amorphous In-Ga-O with In:Ga = 2:1, O atom (bonded to 2 In and 1 Ga; to 3 In and 1 Ga without the defect; 4.00 Å from the defect) at interstitial H (charge -1; as a hydroxyl; nearest metals In at 2.6 Å, In at 2.6 Å, Ga at 2.8 Å, Ga at 2.9 Å and In at 2.9 Å)
functional: HSE06 on r2SCAN geometries
remark: such values missed their lab check; a learned potential made the glass; it may ionize in a larger cell; metals trap two of the electrons, and in HSE06 such forms are almost never as stable as charge +1; includes a lasting rearrangement of the glass
¹⁷O quadrupole coupling C_Q (eQV_zz/h): 5.11 MHz